| formula | system | theory | remark | result |
|---|---|---|---|---|
| Si(100)-2×1 with the dangling bond of every dimer atom saturated by one Cl | etch step (*Ge)2(*GeCl)SiCl + Cl2(g) → (*Ge)(*GeCl)SiCl2 + *GeCl (Cl2 breaking the Si-Ge back bond; Ge in place of three of the site's Si neighbours), lateral cell size: 1.18 nm² | r2SCAN+rVV10 | its k-points omit Γ, so the gap may be too wide | calculated gap of the thin slab with its surface states (before the step) 1.52 eV; calculated gap of the thin slab with its surface states (after the step, with any gaseous product gone) 1.58 eV |
| (101) surface of α-cristobalite SiO2 with 4.9 Q³ silanols per nm² | reaction Zn-O-H* + TiCl4 → Zn-O-TiCl3* + HCl (next cycle's ligand exchange; following O-H* + ZnMe2 → O-ZnMe* + CH4 and then O-ZnMe* + H2O → O-Zn(OH)* + CH4; the grafted Zn is bonded to one O and one OH of the surface), computational cell spanning 1.63 nm^2 | HSE06-D3(BJ)//r2SCAN+rVV10 | - | calculated gap of the thin slab with its surface states (before the step) 6.74 eV; highest occupied level of the slab (before the step, relative to vacuum) -8.38 eV; lowest unoccupied level of the slab (before the step, relative to vacuum) -1.64 eV |